Q: What does r2SCAN+U give for Fr2NaNpCl6 in Fm-3m, No. 225?
A: The other spins edge below the valence band top is 2.37 eV and the other spins edge above the conduction band bottom is 0.69 eV.

Q: What does r2SCAN+U give for La3NpO7 in P-1, No. 2?
A: The other spins edge below the valence band top is 1.20 eV and the other spins edge above the conduction band bottom is 0.56 eV.

Q: What does r²SCAN give for Sr4BiO7 in P2_1, No. 4?
A: The other spins edge below the valence band top is 0.05 eV and the other spins edge above the conduction band bottom is 1.65 eV.

Task: estimate the r2SCAN+U result for BiMnO3 in P2_1/c, No. 14.
Answer: other spins edge below the valence band top 1.27 eV and other spins edge above the conduction band bottom 1.52 eV